First-principles data

We ran r2SCAN+rVV10//rev-vdW-DF2 on the reaction between adsorbed acetylacetonate and adsorbed atomic oxygen forming CH$_{3}$C(O)CHC(CH$_{2}$)O* and OH* on Ru(10-11) (acac: acetylacetonate) (remark: the same calculation in rev-vdW-DF2 missed its lab check) and found that its activation energy relative to the separately adsorbed reactants is 1.20 eV.
We ran RPBE//rev-vdW-DF2 on the reaction CH3C(O)2CHC(C)O* + O* → CH3C(O)2CC(C)O* + OH* on Mo(110) and found that its activation energy relative to the separately adsorbed reactants is 2.20 eV.